* pristine (0001) facet of α-phase Al2O3, surface Al atom (bonded to 3 O, and to C of the adsorbate; 0.3 Å above the adsorbate-free surface's top heavy atom) beside intact adsorbed Pt(MeCp)Me3, coverage 0.73 × 10¹⁴ cm⁻²: PBEsol ΔSCF on r²SCAN+rVV10 geometries (remark: its lab check passed, but had no case like this) core-level Al 2p3/2 binding-energy shift (relative to the substrate's own line) -0.43 eV
* α-cristobalite SiO2(101) with 4.9 Q³ silanols/nm², Al atom (in AlClH2N; bonded to N and Cl, and to 2 O of the surface) of the adsorbed product of the step O-AlCl2* + NH3 → O-AlCl(NH2)* + HCl (earlier: AlCl3 monomer binds at O-H and loses Cl as HCl), coverage 0.61 × 10¹⁴ cm⁻²: r²SCAN ΔSCF on r²SCAN+rVV10 geometries (remark: not checked against measurements; the product may have lower forms) core-level Al 2p3/2 binding-energy shift (relative to Al bonded to 3 Cl in gaseous AlCl3) -2.06 eV, initial-state part of the Al 2p3/2 shift (relative to Al bonded to 3 Cl in gaseous AlCl3) -1.57 eV, final-state (screening) part of the Al 2p3/2 shift (relative to Al bonded to 3 Cl in gaseous AlCl3) -0.49 eV
* AlN(10-10) surface with every topmost Al capped by one NH2 and every topmost N by one H, Al atom (in AlCl2; bonded to 2 Cl, and to 2 N of the surface) of the adsorbed product of the step N-H* + AlCl3 → N-AlCl2* + HCl, coverage 1.08 × 10¹⁴ cm⁻²: HSE06 ΔSCF on r²SCAN+rVV10 geometries (remark: not checked against measurements; the product may have lower forms) core-level Al 2p3/2 binding-energy shift (relative to Al bonded to 3 Cl in gaseous AlCl3) -3.82 eV
* bare NiAl(110), Al atom (bonded to O and 2 C, and to Ni of the surface) of intact adsorbed AlMe2(OiPr), coverage 1.08 per nm²: RPBE ΔSCF on r²SCAN+rVV10 geometries (remark: not checked against measurements) core-level Al 2p3/2 binding-energy shift (relative to Al bonded to O and 2 C in gaseous AlMe2(OiPr), after adding the adsorbate-free surface's work function) -2.24 eV
* bare (100) face of TiN, Al atom (bonded to O and 2 C, and to N of the surface) of intact adsorbed AlMe2(OiPr), coverage 0.86 × 10¹⁴ cm⁻²: RPBE ΔSCF on r²SCAN+rVV10 geometries (remark: not checked against measurements; the hole is probably overscreened in this small cell) core-level Al 2p3/2 binding-energy shift (relative to Al bonded to O and 2 C in gaseous AlMe2(OiPr), after adding the adsorbate-free surface's work function) -2.93 eV
* bare RuAl(110), Al atom (in C2H6Al; bonded to 2 C, and to 2 Ru of the surface) of reacted AlMe2Cl (split into C2H6Al (on Ru) and Cl (on Al and Ru)), coverage 1.00 per nm²: RPBE ΔSCF on r²SCAN+rVV10 geometries (remark: its lab check passed, but had no case like this; other products may be lower) core-level Al 2p3/2 binding-energy shift (relative to the substrate's own line) 0.93 eV
* Mo(110)-(2×1)-O (θ = 1/2, 3-fold hollow sites), Al atom (bonded to O and 2 C, and to O of the surface) of intact adsorbed AlMe2(OiPr), coverage 0.89 × 10¹⁴ cm⁻²: r²SCAN ΔSCF on r²SCAN+rVV10 geometries (remark: not checked against measurements; at best metastable, as a reacted form is lower) core-level Al 2p3/2 binding-energy shift (relative to Al bonded to O and 2 C in gaseous AlMe2(OiPr), after adding the adsorbate-free surface's work function) -1.15 eV, initial-state part of the Al 2p3/2 shift (relative to Al bonded to O and 2 C in gaseous AlMe2(OiPr), after adding the adsorbate-free surface's work function) 0.83 eV, final-state (screening) part of the Al 2p3/2 shift (relative to Al bonded to O and 2 C in gaseous AlMe2(OiPr), after adding the adsorbate-free surface's work function) -1.98 eV
* clean (110) surface of tungsten, Al atom (in C4H10AlO; bonded to O and C, and to 2 W of the surface) of reacted AlMe2(OiPr) (split into C4H10AlO (on W) and CH3 (on W)), coverage 0.88 × 10¹⁴ cm⁻²: r²SCAN ΔSCF on r²SCAN+rVV10 geometries (remark: not checked against measurements; other products may be lower) core-level Al 2p3/2 binding-energy shift (relative to Al bonded to O and 2 C in gaseous AlMe2(OiPr), after adding the adsorbate-free surface's work function) -1.94 eV, initial-state part of the Al 2p3/2 shift (relative to Al bonded to O and 2 C in gaseous AlMe2(OiPr), after adding the adsorbate-free surface's work function) 1.34 eV, final-state (screening) part of the Al 2p3/2 shift (relative to Al bonded to O and 2 C in gaseous AlMe2(OiPr), after adding the adsorbate-free surface's work function) -3.28 eV
* hydroxyl-covered wurtzite-type ZnO(0001) bearing 5.6 bridge-bonded OH groups per square nanometer, Al atom (in AlCl2; bonded to 2 Cl, and to 2 O of the surface) of the adsorbed product of the step O-H* + AlCl3 → O-AlCl2* + HCl, coverage 0.92 × 10¹⁴ cm⁻²: r²SCAN ΔSCF on r²SCAN+rVV10 geometries (remark: not checked against measurements; the slab has an unscreened polarization field; the product may have lower forms) core-level Al 2p3/2 binding-energy shift (relative to Al bonded to 3 Cl in gaseous AlCl3) -5.16 eV, initial-state part of the Al 2p3/2 shift (relative to Al bonded to 3 Cl in gaseous AlCl3) -3.95 eV, final-state (screening) part of the Al 2p3/2 shift (relative to Al bonded to 3 Cl in gaseous AlCl3) -1.21 eV
* clean (111) surface of rhodium, Al atom (in CH3AlCl; bonded to C and Cl, and to 3 Rh of the surface) of reacted AlMe2Cl (split into CH3AlCl (on Rh) and CH3 (on Rh)), coverage 1.01 × 10¹⁴ cm⁻²: r²SCAN ΔSCF on r²SCAN+rVV10 geometries (remark: not checked against measurements; other products may be lower) core-level Al 2p3/2 binding-energy shift (relative to Al bonded to 2 C and Cl in gaseous AlMe2Cl, after adding the adsorbate-free surface's work function) -2.70 eV, initial-state part of the Al 2p3/2 shift (relative to Al bonded to 2 C and Cl in gaseous AlMe2Cl, after adding the adsorbate-free surface's work function) 0.44 eV, final-state (screening) part of the Al 2p3/2 shift (relative to Al bonded to 2 C and Cl in gaseous AlMe2Cl, after adding the adsorbate-free surface's work function) -3.14 eV